First-principles data

A surface Ti atom (bonded to 5 N, and to Cl of the adsorbate; 0.1 Å below the adsorbate-free surface's top heavy atom; one of 3 alike) beside the adsorbed product of the step HfCl4 → HfCl3* + Cl* on bare (100) face of TiN (coverage 0.86 per nm²) was studied in r2SCAN on r2SCAN+rVV10 geometries (remark: the program warned about the relaxation's electronic state; the product may have lower forms), where its Ti Bader charge (ground state) equals 1.78 e, its atoms-in-molecules (AIM) charge on Ti with the core vacancy present and its charge counted equals 1.41 e and its max–min spread in initial-state Ti 2p3/2 chemical shifts among like atoms equals 0.18 eV.